{"formula": "Cd5STe4", "sg": "R3m", "xc": "LDA", "calculated band gap [eV]": 0.20}
{"formula": "AgAuZnCl₄", "sg": "#82", "xc": "HSEsol", "calculated band gap [eV]": 2.85}